H-terminated Si(111) (one H per surface Si atom), etch step (*Si)GeHCl2 → *SiH + GeCl2(g) (GeCl2 leaving), periodic slab with a lateral area of 1.15 nm²
functional: HSE06-D3(BJ)//r2SCAN+rVV10 with a CCSD(T) cluster correction
remark: not checked against measurements
reaction energy (to the adsorbed products, before desorption): 0.62 eV

amorphous SiO2 with 4.1 OH per 100 Å² of surface, reaction OH* + tBuCOOH → O2CtBu* + H2O (tBuCOOH = pivalic acid), lateral cell area: 1.45 nm²
functional: HSE06-D3(BJ)//r2SCAN+rVV10
remark: not checked against measurements; one patch of a glass that a learned potential made; the slab has a lower form
reaction energy with the products still adsorbed, referenced to the separated reactants: -0.43 eV
reaction energy from the separated reactants to the separated products: -0.16 eV
by-product desorption energy: 0.28 eV

*SiHN(C(CH3)(NCH(CH3)2))(CH(CH3)2) → *SiN(C(CH3)(NCH(CH3)2))(CH(CH3)2) + *H step on copper (111)
functional: optB88-vdW//rev-vdW-DF2
remark: not checked against measurements
ΔrE for separately adsorbed species: -0.13 eV

reaction CH3C* + O* → CH2C* + OH* on the Mo(321) surface
functional: r2SCAN+rVV10//rev-vdW-DF2
remark: not checked against measurements
ΔrE for separately adsorbed species: 0.16 eV

bare Ru(0001), reaction Si2H6 → SiH3* + SiH3* (dissociative adsorption), 1.01 nm² cell
functional: r2SCAN+rVV10
remark: not checked against measurements; other bonds change too
overall reaction energy, from the separated reactants to the product: -5.98 eV

SiH2F2* → SiH2F* + F* on the Si-terminated NbSi2(10-12) surface
functional: optB88-vdW//rev-vdW-DF2
remark: not checked against measurements
ΔrE for separately adsorbed species: -0.03 eV

TaI5* + Si* → TaI4* + SiI* on Si-terminated TaSi2(10-12)
functional: RPBE//rev-vdW-DF2
remark: this method puts whole depositions too far uphill
ΔrE for separately adsorbed species: -1.12 eV

surface reaction Ti(C2H5)Cl3* + H* → TiCl3* + C2H6* on the Al-terminated Al3Ti(110) surface
functional: r2SCAN+rVV10//rev-vdW-DF2
remark: this method puts whole depositions too far uphill; may include the slab's own magnetism
ΔrE for separately adsorbed species: -0.26 eV

amorphous Al2O3 with 7.2 OH per nm², reaction triazole → C2H2N3* + H* (by N-H scission; triazole = 1,2,4-triazole), 1.11 nm² cell
functional: HSE06-D3(BJ)//r2SCAN+rVV10
remark: not checked against measurements; one patch of a glass that a learned potential made; other bonds change too; the slab has a lower form
reaction energy with the products still adsorbed, referenced to the separated reactants: -1.03 eV

scission of surface-bound Al(C2H5)2Cl into surface-bound Al(C2H5)Cl and C2H5 on the Al/Ni termination of NiAl(110)
functional: RPBE//rev-vdW-DF2
remark: this method puts whole depositions too far uphill
ΔrE for separately adsorbed species: 0.05 eV

amorphous Si3N4 with 4.3 NH2 and 4.3 NH per nm², reaction NH2* + aniline → NHPh* + NH3 (surface group's replacement), periodic cell with a 1.16 nm² cross section
functional: rev-vdW-DF2//r2SCAN+rVV10
remark: not checked against measurements; its edge-sharing tetrahedra may be unusually reactive; one patch of a glass that a learned potential made
reaction energy from separated reactants to separated products: -0.26 eV
energy of reaction with all products still adsorbed, relative to the isolated reactants: -0.76 eV
gaseous product desorption energy: 0.50 eV

elementary step CNH2* → CNH* + H* at the Al/Sc-terminated (111) surface of Al3Sc
functional: optB88-vdW//rev-vdW-DF2
remark: not checked against measurements
ΔrE for separately adsorbed species: -0.15 eV

reaction Ir(acac)(CO)2* → Ir(CH3C(O)CHC(CH2)O)(CO)2* + H* on Si-terminated IrSi(011) (axes b < a < c), acac: acetylacetonate
functional: optB88-vdW//rev-vdW-DF2
remark: this method puts whole depositions too far uphill; a bond is so stretched that an adsorbate may be little more than its pieces
ΔrE for separately adsorbed species: -0.24 eV

reaction CCH2CHC* + O* → CCHCHC* + OH* on the Rh(211) surface
functional: optB88-vdW//rev-vdW-DF2
remark: not checked against measurements
ΔrE for separately adsorbed species: -0.39 eV

amorphous MoO3 with 4.1 OH per nm² (a model of molybdenum's native oxide), reaction MoCl5 → MoCl4* + Cl* at a full inhibitor layer of aniline (bound by aniline + OH* → C6H6N* + H2O; 2.7 per nm²), less one molecule per cell,, 1.46 nm² cell
functional: optB88-vdW//r2SCAN+rVV10
remark: not checked against measurements; its electronic state is in doubt; one patch of a glass that a learned potential made
reaction energy with the products still adsorbed, referenced to the separated reactants: -1.59 eV

amorphous WO3 with 4.1 OH/nm² (model of the native oxide on W), reaction O-H* + Mo(NtBu)2(NMe2)2 → O-Mo(NtBu)2(NMe2)* + HNMe2 (Mo(NtBu)2(NMe2)2 = bis(tert-butylimido)bis(dimethylamido)molybdenum), lateral cell area: 1.46 nm²
functional: r2SCAN+rVV10
remark: not checked against measurements; one patch of a glass that a learned potential made; other bonds change too; the product isn't quite the equation's
reaction energy from the separated reactants to the separated products: -1.69 eV